TaSn3SSe7 (Pm), atomically thin sheet, 1 layer | MACE-MPA-0 (machine-learned potential) (remark: doubtful: it includes the strain energy of another functional's geometry) | enthalpy of formation -0.5 eV atom⁻¹
TiTaSb (I4/mmm) | DFT (LDA) (remark: doubtful: it includes the strain energy of another functional's geometry) | enthalpy of formation -0.4 eV atom⁻¹
ZrTe5 (Cmcm) | r2SCAN+rVV10 | enthalpy of formation -0.6 eV atom⁻¹
Rb2ZrBr3Cl3 (Fmm2) | DFT-PBEsol | enthalpy of formation -1.9 eV atom⁻¹
Cs2CuMnI5Cl (Fmm2) | DFT-PBEsol | enthalpy of formation -1.0 eV atom⁻¹
Mo3Co (Pm-3n) | DFT (LDA) (remark: doubtful: it includes the strain energy of another functional's geometry) | enthalpy of formation 0.1 eV atom⁻¹
YFe4Si2 (P4_2/mnm) | MS-B86bl (remark: doubtful: it includes the strain energy of another functional's geometry) | enthalpy of formation -0.4 eV atom⁻¹
Ca12Sn3SiO4 (Im-3m) | MACE-MPA-0 (machine-learned potential) | enthalpy of formation -1.7 eV atom⁻¹
WCl4 (C2/m) | HSE06+D3(BJ) (remark: doubtful: it includes the strain energy of another functional's geometry) | enthalpy of formation -0.9 eV atom⁻¹; vs observed: formation enthalpy -0.918 eV/atom (298 K)
Hf3ZrCo4Zn2 (C2) | DFT-r2SCAN | enthalpy of formation -0.3 eV atom⁻¹
Y2Rh2Zn (Immm) | optB86b-vdW (remark: doubtful: it includes the strain energy of another functional's geometry) | enthalpy of formation -0.8 eV atom⁻¹
Zr2TiPt2Ni (P21/m) | DFT-PBEsol | enthalpy of formation -0.8 eV atom⁻¹
TiZnGa (P-6m2) | r2SCAN+SOC | enthalpy of formation -0.4 eV atom⁻¹
TaRu5Si4 (P4/mmm) | DFT-PBEsol | enthalpy of formation -0.7 eV atom⁻¹
Li2Cu2In8AsP3S8 (Pm) | PET-OMat-S (machine-learned potential) | enthalpy of formation -0.5 eV atom⁻¹
Mg3RuPd2Ge3 (P-62m) | DFT-r2SCAN | enthalpy of formation -0.5 eV atom⁻¹